DFT results

Formula  Functional  Remark  Result
MgS(100)/Ba2ZrS4(001) junction, lattice match 2  r²SCAN+rVV10  -  work of separation W_sep 0.566 J/m²; shortest nearest-neighbour distance across the interface 2.54 Å; interface dipole 1.29 eV
ScGe(001)/bcc W(110) junction, lattice match 2  r²SCAN+rVV10  -  work of separation W_sep 3.50 J/m²; shortest nearest-neighbour distance across the interface 2.54 Å; work function difference (ScGe minus W) -1.16 eV
CeO2(110)/Sr3V2O8(01-12) junction  r²SCAN+rVV10  -  work of separation W_sep 1.29 J/m²; shortest nearest-neighbour distance across the interface 2.29 Å; interface dipole -0.235 eV
P-3m1 CaMg2Sb2(0001) on P63/mmc MoTe2(0001)  r²SCAN+rVV10  -  work of separation W_sep 0.361 J/m²; shortest nearest-neighbour distance across the interface 3.12 Å; interface dipole -0.108 eV
CeO2(111)/CaMoO4(112) junction  r²SCAN+rVV10  -  work of separation W_sep 1.28 J/m²; shortest nearest-neighbour distance across the interface 1.90 Å; interface dipole -0.840 eV
Al(100)/MgAs4(101) junction  r²SCAN+rVV10  this method failed a lab check: work of separation  work of separation W_sep 0.948 J/m²
Cr(110)/RhTe(10-10) junction  r²SCAN+rVV10  -  work of separation W_sep 2.66 J/m²; shortest nearest-neighbour distance across the interface 2.58 Å; work function difference (Cr minus RhTe) 0.272 eV
AlWO4(20-1)/BaSnO3(110) junction  r²SCAN+rVV10  -  work of separation W_sep 0.752 J/m²; shortest nearest-neighbour distance across the interface 1.82 Å; interface dipole 1.11 eV
ZnTe(110)/LiTa3O8(110) junction  r²SCAN+rVV10  -  work of separation W_sep 0.303 J/m²; shortest nearest-neighbour distance across the interface 2.01 Å; interface dipole 0.928 eV
BiOCl(001)/Bi2S3(100) junction  r²SCAN+rVV10  -  work of separation W_sep 0.267 J/m²; shortest nearest-neighbour distance across the interface 3.22 Å; interface dipole -0.0266 eV
TaB2(10-11)/Bi4Si3O12(110) junction  r²SCAN+rVV10  this method failed a lab check: work of separation  work of separation W_sep 1.03 J/m²
I41/amd Sn(100) on Pmn21 TaIrTe4(001)  r²SCAN+rVV10  -  work of separation W_sep 0.465 J/m²; shortest nearest-neighbour distance across the interface 3.37 Å; work function difference (Sn minus TaIrTe4) -0.445 eV
Co2MnSi(110)/ScAl3(110) junction  r²SCAN+rVV10  -  work of separation W_sep 3.58 J/m²; shortest nearest-neighbour distance across the interface 2.35 Å; work function difference (Co2MnSi minus ScAl3) 0.619 eV
GeSe(100)/InS(010) junction, lattice match 3  r²SCAN+rVV10  -  work of separation W_sep 0.269 J/m²; shortest nearest-neighbour distance across the interface 3.23 Å; interface dipole -0.253 eV
SrBi2O4(100)/Si(110) junction  r²SCAN+rVV10  -  work of separation W_sep 0.601 J/m²; shortest nearest-neighbour distance across the interface 1.65 Å; interface dipole -1.73 eV
B6O(01-12)/ZnO(11-20) junction  r²SCAN+rVV10  -  work of separation W_sep 3.07 J/m²; shortest nearest-neighbour distance across the interface 1.46 Å; interface dipole 1.17 eV
PtAs2(100)/AgCoO2(10-10) junction  r²SCAN+rVV10  -  work of separation W_sep 0.922 J/m²; shortest nearest-neighbour distance across the interface 1.77 Å; interface dipole 0.239 eV
V3Sn(100)/Ni3Ge(100) junction  r²SCAN+rVV10  -  work of separation W_sep 5.00 J/m²; shortest nearest-neighbour distance across the interface 2.19 Å; work function difference (V3Sn minus Ni3Ge) -1.34 eV
ScAl3(111)/ZrSe2(0001) junction  r²SCAN+rVV10  this method failed a lab check: work of separation  work of separation W_sep 0.708 J/m²
ScAl3(110)/W5Si3(110) junction  r²SCAN+rVV10  -  work of separation W_sep 3.34 J/m²; shortest nearest-neighbour distance across the interface 2.44 Å; work function difference (ScAl3 minus W5Si3) -0.613 eV
Al5C3N(0001)/NiO(100) junction  r²SCAN+rVV10  -  work of separation W_sep 1.83 J/m²; shortest nearest-neighbour distance across the interface 1.96 Å; interface dipole 0.213 eV
Cu2MgSiSe4(010)/cubic ZnS(111)A junction  r²SCAN+rVV10  -  work of separation W_sep 0.525 J/m²; shortest nearest-neighbour distance across the interface 2.32 Å; interface dipole 0.254 eV
CaGe2O5(100)/Ta2O5(110) junction  r²SCAN+rVV10  -  work of separation W_sep 1.93 J/m²; shortest nearest-neighbour distance across the interface 2.09 Å; interface dipole -2.82 eV
Hf2Ge(101)/Zr2InN(0001) junction  r²SCAN+rVV10  -  work of separation W_sep 3.32 J/m²; shortest nearest-neighbour distance across the interface 2.64 Å; work function difference (Hf2Ge minus Zr2InN) -1.01 eV